Calculated properties

Q: What does r2SCAN give for GaIn2PSb2 (space group I-4m2)?
A: The ΔHf is -0.25 eV per atom.

Q: What does PBEsol give for ordered Sc0.2In0.6Al0.2N (space group R3m)?
A: The θD from the mean sound velocity is 425.3 K.

Task: estimate the r2SCAN+D3(BJ)-ATM+SOC result for Rh7Zn (space group Fm-3m).
Answer: atomic volume 13.6 Å³/atom

Task: estimate the r2SCAN result for RuIr5Ta2Ge4 (space group I4/mmm) (+2.4% (001) biaxial strain).
Answer: atomic volume 15.0 Å³/atom